DFT results

We ran revPBE on a freestanding sheet of Ta2Hf6TeSSe14 (remark: doubtful: it includes the strain energy of another functional's geometry) and found that its ΔE_mix vs. isostructural 2D Hf3TaSSe7 and 2D Hf3TaTeSe7 is -0.028 meV atom⁻¹.

We ran PET-MAD-S 1.6 (machine-learned potential) on ZnAg3 (Imm2) and found that its Debye temperature (elastic) is 236.1 K.

We ran PBEsol on B2 FeCo (Pm-3m) and found that its net spin moment is 2.25 μB per atom. When it is measured, the saturation moment per atom is 2.5 μB (0 K).

We ran r2SCAN on Ge incorporated on the In sublattice (site 2 of 2) in Ga3In2Sb5 (Cm) (1 out of 6) and found that its cell length a is 7.742 Å, its unit-cell parameter b is 4.467 Å, its unit cell dimension c is 18.26 Å, its average distance from the dopant site to its 4 nearest neighbors is 2.697 Å and its volume change per atom is -0.638 %.

We ran LDA on a (010)-oriented surface of monoclinic ZrO2 (d_slab = 5.2 Å) (remark: doubtful: it includes the strain energy of another functional's geometry) and found that its γ_surf is 2.70 J m⁻². In the lab, ZrO2 (monoclinic, P21/c) shows a mean surface energy of 2.9 J/m² (surface enthalpy, hydrated surface, averaged over facets, calorimetry on nanoparticles).

When a (11-20)-oriented surface of VGaC2 (P63mc) (d_slab = 8.3 Å) is calculated with PBEsol, the VBM depth below vacuum is 4.54 eV.

When Hf incorporated on the Zr sublattice in ZrP2 (Pnma) (1 out of 8) is calculated with PET-OMat-S (machine-learned potential), the substitution energy E_sub is 0.17 eV.

When a (10-10)-oriented slab of Ta2C (roughly 8 Å in thickness, outermost Ta sites occupied by W) is calculated with PBEsol, the average DOS within approximately ±0.2 eV of the Fermi level is 0.646 states/eV per atom.

We ran PBE+D3(BJ) on a neutral Cu interstitial defect in GaGeTe (R-3m) (24-site supercell, all Δμ = 0 relative to the elemental phases) and found that its formation energy is 1.45 eV.

When a neutral Ni-on-Se antisite in Ni3Cs2Se4 (Fmmm) (simulation box of 36 atoms) is calculated with PBE, the average outward movement of the atoms coordinating the defect site is 0.119 Å and the maximum displacement of a host atom from its unrelaxed position is 0.123 Å.

When PtAl (P4/mmm) is calculated with PBEsol, the formation enthalpy is -0.94 eV atom⁻¹. In experiments on PtAl (P213), the formation enthalpy is -47.95 kcal/mol, or -1.04 eV/atom (298 K).

When SnTiS3Se (P3m1) is calculated with r2SCAN+rVV10, the calculated largest energy gap near the Fermi level is 0.232 eV and the calculated HOMO-LUMO energy gap ΔE_HL is 0.232 eV.

When Ta incorporated on the Ti sublattice (site 2 of 6) in Ti3Zr2 (Cm) (1 out of 18) is calculated with PBEsol, the substitution energy E_sub is 0.24 eV.

When AlGa2InO6 (R3) is calculated with AM05, the In3AlO6–Ga3AlO6 mixing energy (R3 endmembers as reference) is 18.78 meV atom⁻¹.

When Cu3Co3Fe2 (P4mm) is calculated with LDA, the average DOS within approximately ±0.4 eV of the Fermi level is 0.988 states/eV per atom, the spin polarization near the Fermi level is -36.22 % and the highest spin magnetic moment among all atomic sites is 2.524 μB.

When Cu2MoTi (Pmn21) is calculated with PBE, the cell length a is 4.405 Å, the unit-cell parameter b is 4.802 Å, the unit cell dimension c is 5.305 Å, the density is 8.018 g/cm³, the nearest-neighbor distance averaged over all atoms is 2.593 Å and the shortest interatomic distance is 2.591 Å.

When a neutral Si-on-Ge antisite (site 1 of 2) in Ge3SiO8 (Cmmm) (24-site supercell, all Δμ = 0 relative to the elemental phases) is calculated with MACE-MPA-0 (machine-learned potential), the formation energy is -2.85 eV.

We ran revTPSS on As substituting for Se in ZnAlInSe4 (I-4) (1 in 20) and found that its calculated largest energy gap near the Fermi level is 1.312 eV and its calculated HOMO-LUMO energy gap ΔE_HL is 0.000 eV.

When a neutral Se-on-Sb antisite in a sheet of GeBiSbSe4 (simulation box of 28 atoms) is calculated with rev-vdW-DF2 (remark: doubtful), the total spin moment per cell is 0.313 μB and the highest spin magnetic moment among all atomic sites is 0.036 μB.

When Cu incorporated on the Pd sublattice (site 2 of 2) in Pd3Co4 (C2/m) (11.1% Cu-doped) is calculated with PBEsol, the cell length a is 11.05 Å, the unit-cell parameter b is 2.607 Å, the unit cell dimension c is 6.341 Å, the average distance from the dopant site to its 12 nearest neighbors is 2.619 Å and the volume change per atom is -1.277 %.

When As substituting for S (site 1 of 2) in MoSeS (P-3m1) (1 in 12) is calculated with LDA, the substitution energy E_sub is 1.90 eV.

We ran LDA on a (100)-oriented surface of GaIn3Te2Se2 (C2) (d_slab = 4.1 Å) (remark: doubtful: it includes the strain energy of another functional's geometry) and found that its γ_surf is 0.31 J m⁻².

When Ti2CaPbO6 (I-42m) is calculated with PBE (remark: doubtful), the m_e* is 0.86 m_0.

We ran PBEsol on the (010) surface of AlTaO4 (Pbcn) (16.9 Å film) and found that its γ_surf is 1.39 J m⁻².